First-principles data

Calculations on SnMnCs2S4 in Fddd, orthorhombic with r2SCAN+rVV10 yield a formation enthalpy of -1.13 eV/atom.
With r2SCAN, we obtain for Pd2Al5 in C2/c a formation enthalpy of -0.53 eV/atom.